Crystal  Space group  Case  Functional  Remark  Result
fluorinated monoclinic HfO2(-111) surface at a F coverage of 18.3 nm⁻²  -  reaction Hf* + 4 F* + 3 iPrOH(g) → Hf vacancy + HfF(OiPr)3(g) + 3 HF(g) at a top Hf atom (originally bonded to 6 F; already out on the surface, 6.3 Å from its lattice site), with surface reconstruction, 1.31 nm² surface cell  rev-vdW-DF2//r2SCAN+rVV10  r2SCAN+rVV10 missed its lab check on which materials etch; the surface has many rebuilt forms, and lower ones may exist; the surface is metastable, as it has a lower form  overall reaction energy per atom removed 3.16 eV
ZnS (wurtzite), Ca content 25% of cation sites  -  fully relaxed, one Zn36Ca12S48 SQS, uniform switching through the layered hexagonal (P6_3/mmc) structure  r2SCAN  not checked against measurements  switching barrier 202.3 meV per formula unit; energy of the reversed state relative to the start, with the dopants left in place 6.4 meV per formula unit; spontaneous polarization (half the charge switched along c) 53.2 μC/cm²
TiAlN2  I41/amd  Ta migration by the interstitial mechanism, an ordered alloy  PBEsol on r2SCAN geometries  not checked against measurements; a lower path may be missing  migration barrier (in all three dimensions) 3.68 eV; solution energy at the highest saddle (against bulk Ta) 12.03 eV
clean m-HfO2(-111)  -  surface Hf atom (bonded to 6 O, and to O of the adsorbate; 1.3 Å below the adsorbate-free surface's top heavy atom) beside intact adsorbed AlMe2(OiPr), 0.76 nm⁻² coverage  PBEsol ΔSCF on r2SCAN+rVV10 geometries  its lab check passed, but had no case like this; its calibration, in a metal, may not carry over; less sure for a transition metal in a compound  core-level Hf 4f7/2 binding energy (from the vacuum level of the adsorbate-free surface, calibrated to one measured line) 21.28 eV